DFT results

BaAgBiTe3 (P2_1/m, #11) by PBEsol → bulk modulus 32 GPa
ZrAgZn4 (F-43m, #216) by HSE06 → energy of formation 0.0 eV/atom
HfOHI (R-3m, #166) by r²SCAN+D3(BJ) → calculated smallest direct gap 2.898 eV
Ge3Se4O2 (P1) by DD-RSH-CAM → calculated band gap 2.6 eV
ordered In0.2Ga0.8P0.2As0.8 (R3m, #160), under biaxial strain of +1.5% in the (0001) plane by r2SCAN → energy relative to the unstrained cell 5.037 meV/atom, mean in-plane stress, positive in tension 2.243 GPa
CaLaPdCu (F-43m, #216) by r2SCAN → bulk modulus 60 GPa
GaAlS2Se (Cm, #8), under biaxial strain of -0.5% in the (100) plane by GW (G₀W₀@HSE06) → calculated smallest direct gap 3.689 eV
NbPd2Pt (P4/mmm) by r2SCAN (remark: without LO-TO splitting) → top optical phonon 199 cm-1